First-principles data

- bond scission in Al(C2H5)3* to give Al(C2H5)2* and C2H5* on the RhAl(110) slab terminated by Al and Rh and precovered with rhodium at 15.8 atoms/nm², cell cross-section 1.01 nm^2: RPBE//rev-vdW-DF2 transition-state energy relative to the gas-phase reactant -1.13 eV, ΔETS relative to the clean surface (gas-phase reference for both) -1.33 eV
- SiHCl3* → SiHCl2* + Cl* on Ni/Si-terminated NiSi(111) with 8.6 preadsorbed CO per nm², cell cross-section 1.16 nm^2: optB88-vdW//rev-vdW-DF2 (remark: the same calculation in rev-vdW-DF2 missed its lab check on clean surfaces' barriers; the barrier may be too high, as the path starts above the reactants' lowest state; the surface itself rearranges; the layer rearranges into a higher form than its reference, and a lower one may exist; further bonds break past the saddle) transition-state energy relative to the gas-phase reactant 1.93 eV, ΔETS relative to the clean surface (gas-phase reference for both) 1.68 eV
- elementary step N2H4* → NH2NH* + H* on CH2CHCH2-covered Ir(111) with 2.9 preadsorbed CH2CHCH2 per nm², simulation cell of 1.03 nm² in the surface plane: optB88-vdW//rev-vdW-DF2 (remark: the same calculation in rev-vdW-DF2 missed its lab check on clean surfaces' barriers; any barrier to entering the layer is left out) transition-state energy relative to the gas-phase reactant -0.33 eV
- the reaction (CH3)2NNH2* → CH3N(CH2)NH2* + H* on Ru(0001) precovered with 5.9 CH3 per nm², 1.02 nm² cell: RPBE//rev-vdW-DF2 (remark: any barrier to entering the layer is left out) transition-state energy relative to the gas-phase reactant 1.19 eV